Simulation summary

cleavage of the Si–O bond of Si(OH)F2-OH by H3PO4 in the presence of H3O⁺ in water, with 3 extra water molecules treated explicitly, 1 mol L⁻¹ preassembled etchant, via an associative pathway / B3LYP-D4/C-PCM (remark: this method missed its lab check) / ΔG at 25 °C from the lower to the upper of the two points defining the ωB97M-V barrier 31.8 kJ/mol
the aqueous cleavage of the Si-N bond of Si(OSi(OH)3)(OH)2-NHSiH3 (a cluster model of nitride with silica on it) by F⁻ with NH4⁺, 3 further explicit waters, etchant at 1 mol/L, its parts already together, associative path / B3LYP-D4/C-PCM (remark: this method missed its lab check; ωB97M-V's Si-N barriers are far below those from measured etch rates) / ΔG at 25 °C from the lower to the upper of the two points defining the ωB97M-V barrier 38.2 kJ/mol
Ge–H bond-breaking reaction of Ge(GeH3)(SiH3)2–H, a cluster model for SiGe, with OH⁻(aq), 3 more waters included explicitly, 1 mol dm⁻³ etchant, proceeds directly with no adduct / B3LYP-D4/C-PCM (remark: this method missed its lab check; ωB97M-V's barriers for Ge and SiGe are far above those from measured etch rates) / ΔG at 25 °C from the lower to the upper of the two points defining the ωB97M-V barrier 134.9 kJ/mol
aqueous Ti(OH)3-OTi(OH)3 + OH⁻ reaction (Ti–O cleavage, TiO2 cluster model), 1 explicit waters beyond the reactants, c(etchant) = 1 mol/L, hydrolysis / B3LYP-D4/C-PCM (remark: this method missed its lab check; the metal has fewer neighbors than in many solids, so may react far more easily than its film; the metal may hold too few waters; with so few waters the barrier may be far off; ωB97M-V's barriers on metals are below measured ones; forms with a further bridge, which can be much lower, were left out) / ΔG at 25 °C from the lower to the upper of the two points defining the ωB97M-V barrier 40.7 kJ/mol
cleavage of the Si–N bond in the silicon nitride model cluster Si(NH2)2(OH)-NH2 by aqueous OH⁻ in the presence of N(CH3)4⁺, with 3 extra water molecules treated explicitly, 1 mol L⁻¹ preassembled etchant, via an associative pathway / B3LYP-D4/C-PCM (remark: this method missed its lab check; ωB97M-V's Si-N barriers are far below those from measured etch rates) / ΔG at 25 °C from the lower to the upper of the two points defining the ωB97M-V barrier 68.3 kJ/mol
aqueous HF-assisted peracetic acid oxidation of the Si-Si bond of SiH2(OH)-SiH3, a cluster model for silicon, +3 explicit H2O, [preassociated etchant] = 1 M, stepwise oxidation / B3LYP-D4/C-PCM (remark: this method missed its lab check) / ΔG at 25 °C from the lower to the upper of the two points defining the ωB97M-V barrier 72.0 kJ/mol
aqueous reaction Si(NHSiH3)(NH2)2-NHSiH3 + H3PO4 + H3O⁺ (Si–N cleavage, silicon nitride cluster model), with 3 extra water molecules treated explicitly, 1 mol L⁻¹ preassembled etchant, via an associative pathway / B3LYP-D4/C-PCM (remark: this method missed its lab check; probably overstates the barrier, as another protonated group would leave first; ωB97M-V's Si-N barriers are far below those from measured etch rates) / ΔG at 25 °C from the lower to the upper of the two points defining the ωB97M-V barrier 27.8 kJ/mol
aqueous Ge(OGeH3)2(OH)-OGeH3 + HF2⁻ reaction (Ge–O cleavage, GeO2 cluster model), 3 extra explicit H2O, [etchant] = 1 M, associative pathway / B3LYP-D4/C-PCM (remark: this method missed its lab check) / ΔG at 25 °C from the lower to the upper of the two points defining the ωB97M-V barrier 37.7 kJ/mol
H3PO4-mediated Ta–O bond scission in the Ta2O5 model cluster TaO(OH)2-OTaO(OH)2 in water, 1 more explicit water molecule(s), etchant 1 M, mechanism in which the metal first takes up the new group / B3LYP-D4/C-PCM (remark: this method missed its lab check; the metal has fewer neighbors than in many solids, so may react far more easily than its film; the metal may hold too few waters; ωB97M-V's barriers on metals are below measured ones; forms with a further bridge, which can be much lower, were left out) / ΔG at 25 °C from the lower to the upper of the two points defining the ωB97M-V barrier 56.7 kJ/mol
reaction Si(OSiH3)(OH)2-OH + HO2⁻ (aq, Si-O cleavage, anion O-O bond kept, SiO2 cluster model), 3 extra explicit H2O, [etchant] = 1 M, associative pathway / B3LYP-D4/C-PCM (remark: this method missed its lab check) / ΔG at 25 °C from the lower to the upper of the two points defining the ωB97M-V barrier 85.8 kJ/mol
aqueous cleavage of the Si-H bond of SiH(CH3)2-H (a cluster model of hydrogen-rich SiC or SiCO) by HF, 3 more waters included explicitly, 1 mol dm⁻³ etchant, proceeds directly with no adduct / B3LYP-D4/C-PCM (remark: this method missed its lab check) / ΔG at 25 °C from the lower to the upper of the two points defining the ωB97M-V barrier 122.3 kJ/mol
H2O2/F⁻ oxidation of the Ge-H bond in the SiGe cluster model GeH(SiH3)2-H, in water, 3 additional explicit water molecules, 1 M preassociated etchant, single-step oxidation / B3LYP-D4/C-PCM (remark: this method missed its lab check; B3LYP-D4 and ωB97M-V disagree, so the saddle may be misplaced; ωB97M-V's barriers for Ge and SiGe are far above those from measured etch rates) / ΔG at 25 °C from the lower to the upper of the two points defining the ωB97M-V barrier 120.7 kJ/mol